DFT results

According to PBEsol on HSE06 geometries, Al on the Ti site next to N on the O site in anatase TiO2 (#141) (charge +1, spin 1/2, about Cs symmetry, nucleus: O with 3 Ti at 1.92 to 1.99 Å, 3.68 Å from the atom with the most spin, mean of 2 alike) has an isotropic ¹⁷O hyperfine coupling a of -2.36 MHz, an axial ¹⁷O hyperfine coupling b (A∥ = a + 2b) of -1.37 MHz, a quadrupole coupling eQVzz/h of ¹⁷O of -0.83 MHz and a net spin on the atom (in its Voronoi cell) of 0.009 electrons. According to r2SCAN on HSE06 geometries, Tc on the Si site in 4H-SiC (#186) (4H polytype, charge +1, spin 1, on the quasi-cubic site of Si, about C3v symmetry, nucleus: Tc with 4 C at 1.97 to 1.99 Å, part of the defect and with the most spin) (remark: transition-metal guests' couplings missed their lab check; the orbital term is left out, and may be large) has an isotropic ⁹⁹Tc hyperfine coupling a of -216 MHz and an axial ⁹⁹Tc hyperfine coupling b (A∥ = a + 2b) of 8.48 MHz.